Simulation summary

Within r2SCAN+rVV10, FeC4O4 [Ibam] is found to have a mass density of 2.284 g/cm^3, an avg. NN distance r_NN of 1.223 Å, a lattice parameter a of 6.616 Å, a lattice parameter b of 13.61 Å, a unit cell dimension c of 5.425 Å and an average distance from the Fe site to its 4 nearest neighbors of 1.794 Å.
Fe6PtNi [Fm-3m] (+2.25% biaxial strain in the (110) plane) was studied in DFT (PBEsol), where its mass density equals 10.32 g/cm^3, its avg. NN distance r_NN equals 2.529 Å, its shortest Ni nearest-neighbour distance equals 2.529 Å, its d_max from Ni to its first coordination shell equals 2.617 Å and its ε_⊥ (normal to the (110) plane) equals -4.267 %.
monoclinic ordered Cd0.25Hg0.75S [Pc] was studied in hybrid DFT (HSE06), where its mass density equals 6.737 g/cm^3, its avg. NN distance r_NN equals 2.560 Å, its lattice parameter a equals 7.251 Å, its lattice parameter b equals 8.375 Å, its unit cell dimension c equals 7.256 Å and its lattice parameter β (conventional cell) equals 109.5 °.
Within DFT (r2SCAN), WMo2TaO8 [P2/m] is found to have a mass density of 8.418 g/cm^3, an avg. NN distance r_NN of 1.982 Å, a lattice parameter a of 4.944 Å, a lattice parameter b of 2.769 Å, a unit cell dimension c of 9.867 Å and a lattice parameter β (conventional cell) of 90.02 °.
Within DFT (PBEsol), hexagonal La3O [P6322] is found to have a mass density of 6.840 g/cm^3, an avg. NN distance r_NN of 2.547 Å, a lattice parameter a of 6.430 Å, a unit cell dimension c of 5.868 Å and an average distance from the La site to its 2 nearest neighbors of 2.547 Å.
Within hybrid DFT (HSE06), Na2TaNbO6 [Imm2] is found to have a mass density of 5.628 g/cm^3, an avg. NN distance r_NN of 2.029 Å, a lattice parameter a of 5.576 Å, a lattice parameter b of 7.837 Å, a unit cell dimension c of 5.615 Å and an average distance from the Na site to its 12 nearest neighbors of 2.797 Å.
trigonal HfWCN [P3m1] was studied in DFT (r2SCAN), where its mass density equals 14.18 g/cm^3, its avg. NN distance r_NN equals 2.218 Å, its lattice parameter a equals 3.029 Å, its unit cell dimension c equals 11.45 Å and its average distance from the W site to its 6 nearest neighbors equals 2.217 Å.
hexagonal CaMnPH [P63mc] was studied in DFT (PBEsol) (remark: not the ground state), where its mass density equals 3.320 g/cm^3, its avg. NN distance r_NN equals 2.015 Å, its lattice parameter a equals 3.814 Å, its unit cell dimension c equals 10.09 Å and its mean first-shell distance ⟨R⟩ for the Mn site equals 1.716 Å.
Within DFT (r2SCAN), cubic Ni3Ga [Fm-3m] is found to have a mass density of 9.204 g/cm^3, an avg. NN distance r_NN of 2.433 Å, a lattice parameter a of 5.619 Å and an average distance from the Ni site to its 8 nearest neighbors of 2.433 Å.
W4AuGeC2 [P-6m2] was studied in DFT (PBEsol), where its mass density equals 15.90 g/cm^3, its avg. NN distance r_NN equals 2.269 Å, its lattice parameter a equals 3.110 Å, its unit cell dimension c equals 12.83 Å and its average distance from the W site to its 3 nearest neighbors equals 2.114 Å.
orthorhombic V4Al [Fmmm] was studied in DFT (r2SCAN), where its mass density equals 5.618 g/cm^3, its avg. NN distance r_NN equals 2.568 Å, its lattice parameter a equals 3.086 Å, its lattice parameter b equals 4.216 Å, its unit cell dimension c equals 20.97 Å and its average distance from the V site to its 14 nearest neighbors equals 2.773 Å.
tetragonal CuIn2SbSe2 [I-4m2] was studied in DFT (r2SCAN), where its mass density equals 5.671 g/cm^3, its avg. NN distance r_NN equals 2.585 Å, its lattice parameter a equals 4.353 Å, its unit cell dimension c equals 17.70 Å and its average distance from the Sb site to its 4 nearest neighbors equals 2.779 Å.
rhombohedral Ga4B3Sb7 [R3] was studied in hybrid DFT (HSE06), where its mass density equals 5.853 g/cm^3, its avg. NN distance r_NN equals 2.388 Å, its lattice parameter a equals 10.72 Å, its unit cell dimension c equals 9.942 Å and its mean first-shell distance ⟨R⟩ for the Sb site equals 2.348 Å.
NbRu2Al [Pm-3m] was studied in DFT (r2SCAN), where its mass density equals 9.159 g/cm^3, its avg. NN distance r_NN equals 2.654 Å and its lattice parameter a equals 6.158 Å.
Within DFT (r2SCAN), orthorhombic SbAlPAs [Pmm2] is found to have a mass density of 4.123 g/cm^3, an avg. NN distance r_NN of 2.526 Å, a lattice parameter a of 3.939 Å, a lattice parameter b of 3.959 Å, a unit cell dimension c of 13.15 Å and an average distance from the Sb site to its 4 nearest neighbors of 2.729 Å.
Within DFT (r2SCAN), MoGa2 [P6222] is found to have a mass density of 7.276 g/cm^3, an avg. NN distance r_NN of 2.654 Å, a lattice parameter a of 5.298 Å, a unit cell dimension c of 13.26 Å and an average distance from the Ga site to its 15 nearest neighbors of 3.159 Å.
trigonal SiC [P-3m1] was studied in hybrid DFT (HSE06), where its mass density equals 3.149 g/cm^3, its avg. NN distance r_NN equals 1.817 Å, its lattice parameter a equals 3.074 Å, its unit cell dimension c equals 10.34 Å and its average distance from the C site to its 4 nearest neighbors equals 1.853 Å. As measured, SiC (α (hexagonal), P63mc) has a density of 3.21 g/cm³.
tetragonal Co3GeO4 [I-42m] was studied in DFT (r2SCAN), where its mass density equals 5.638 g/cm^3, its avg. NN distance r_NN equals 1.872 Å, its lattice parameter a equals 4.517 Å, its unit cell dimension c equals 9.048 Å and its average distance from the Co site to its 4 nearest neighbors equals 2.022 Å.
Within DFT (r2SCAN), tetragonal K2ZrPoO6 [P4/mmm] (P4/mmm order with 33% unlike pairs) is found to have a mass density of 5.460 g/cm^3 and an avg. NN distance r_NN of 2.225 Å.
Within DFT (r2SCAN), trigonal Na3Ag3Zn2NiO6 [P31m] is found to have a mass density of 5.668 g/cm^3, an avg. NN distance r_NN of 2.086 Å, a lattice parameter a of 5.502 Å, a unit cell dimension c of 7.577 Å and an average distance from the Ag site to its 3 nearest neighbors of 2.292 Å.
Within r2SCAN+D3(BJ), triclinic C12H18Cd2Cl4N6Se2 [P-1] is found to have a mass density of 2.390 g/cm^3, an avg. NN distance r_NN of 1.348 Å, a lattice parameter a of 7.672 Å, a lattice parameter b of 8.682 Å, a unit cell dimension c of 8.779 Å and a mean first-shell distance ⟨R⟩ for the Se site of 1.852 Å.
Within DFT (PBEsol), tetragonal ScB4N5 [I-4] is found to have a mass density of 3.692 g/cm^3, an avg. NN distance r_NN of 1.611 Å, a lattice parameter a of 5.983 Å, a unit cell dimension c of 3.976 Å and an average distance from the Sc site to its 4 nearest neighbors of 2.007 Å.
tetragonal Sc4Ru3Pd [I41/amd] was studied in DFT (r2SCAN), where its mass density equals 7.347 g/cm^3, its avg. NN distance r_NN equals 2.766 Å, its lattice parameter a equals 6.440 Å and its unit cell dimension c equals 12.85 Å.
monoclinic CeSb5 [C2/m] was studied in DFT (PBEsol), where its mass density equals 7.896 g/cm^3, its avg. NN distance r_NN equals 3.094 Å, its lattice parameter a equals 5.892 Å, its lattice parameter b equals 10.09 Å, its unit cell dimension c equals 5.804 Å and its lattice parameter β (conventional cell) equals 114.1 °.
Hf2Co2SiGe3 [Amm2] was studied in DFT (r2SCAN), where its mass density equals 9.778 g/cm^3, its avg. NN distance r_NN equals 2.375 Å, its lattice parameter a equals 4.086 Å, its lattice parameter b equals 3.796 Å, its unit cell dimension c equals 15.79 Å and its average distance from the Co site to its 5 nearest neighbors equals 2.273 Å.
Within DFT (r2SCAN), tetragonal Ti4NiAl5 [P4/mmm] is found to have a mass density of 4.213 g/cm^3, an avg. NN distance r_NN of 2.716 Å, a lattice parameter a of 2.822 Å, a unit cell dimension c of 19.06 Å and an average distance from the Ti site to its 8 nearest neighbors of 2.826 Å.
Within DFT (PBEsol), DyCuPb [P42/mmc] is found to have a mass density of 9.746 g/cm^3 and an avg. NN distance r_NN of 2.889 Å.
Within r2SCAN+D3(BJ), ReMo3SSe7 [Pm] is found to have a mass density of 7.300 g/cm^3, an avg. NN distance r_NN of 2.484 Å, a lattice parameter a of 5.696 Å, a lattice parameter b of 3.264 Å, a unit cell dimension c of 12.96 Å and a lattice parameter β (conventional cell) of 90.32 °.
Within DFT (r2SCAN), tetragonal CaPtPdGe2 [I-4m2] is found to have a mass density of 8.586 g/cm^3, an avg. NN distance r_NN of 2.661 Å, a lattice parameter a of 4.320 Å, a unit cell dimension c of 10.09 Å and an average distance from the Pt site to its 4 nearest neighbors of 2.500 Å.
Within r2SCAN+D3(BJ), monoclinic Sb2Te3 [P21/m] is found to have a mass density of 5.988 g/cm^3, an avg. NN distance r_NN of 2.910 Å, a lattice parameter b of 4.287 Å, a unit cell dimension c of 9.249 Å, a lattice parameter β (conventional cell) of 94.38 ° and a mean first-shell distance ⟨R⟩ for the Te site of 3.039 Å. In experiments on Sb2Te3 (rhombohedral, R-3m), the density is 6.52 g/cm³ (298 K).
HfWNbC3 [P3m1] was studied in DFT (r2SCAN), where its mass density equals 12.06 g/cm^3, its avg. NN distance r_NN equals 2.226 Å, its lattice parameter a equals 3.177 Å, its unit cell dimension c equals 7.740 Å and its average distance from the Hf site to its 6 nearest neighbors equals 2.281 Å.
Within DFT (PBEsol), Co3Pd2 [R-3m] (spins alternating (11-20) planes) is found to have a mass density of 10.54 g/cm^3 and an avg. NN distance r_NN of 2.463 Å.